Simulation summary

[HSE06] wurtzite OZn, As dopant on a Zn site, charge +2, spin 1/2, about C3v symmetry, nucleus: Zn with 4 O at 1.96 to 1.99 Å, 5.63 Å from the atom with the most spin, mean of 3 alike (remark: this charge is never the stable one; the sign means little, as η is near 1): eQV_zz/h (⁶⁷Zn) = -4.29 MHz, nuclear quadrupole coupling asymmetry η = 1